Computed values

When C6H12Li2O12S2 (P-1, #2) is calculated with r2SCAN+rVV10, the vibrational free energy at 50 K is 181 meV/atom, the vibrational free energy at 100 K is 180 meV/atom, the vibrational free energy at 200 K is 175 meV/atom, the vibrational free energy at 298 K is 165 meV/atom, the vibrational free energy at 600 K is 111 meV/atom and the vibrational free energy at 1000 K is -3 meV/atom. When In7CsS9 (Pmmn, #59) is calculated with r2SCAN+rVV10, the vibrational free energy at 50 K is 32 meV/atom, the vibrational free energy at 100 K is 26 meV/atom, the vibrational free energy at 200 K is 5 meV/atom, the vibrational free energy at 298 K is -27 meV/atom, the vibrational free energy at 600 K is -167 meV/atom and the vibrational free energy at 1000 K is -412 meV/atom.